First-principles data

At the GGA-PBEsol level, S_{Si} in Si (q = +1, 1 unpaired spin) (remark: from a small supercell, whose images affect the defect strongly) shows a distance from S to Si (the 3 nearest Si) of 2.43 Å, a stretching force constant between S and Si (the 3 nearest Si) of 1.1 eV/Å², a distance from S to Si (the 4th nearest Si) of 2.45 Å and a stretching force constant between S and Si (the 4th nearest Si) of 1.7 eV/Å².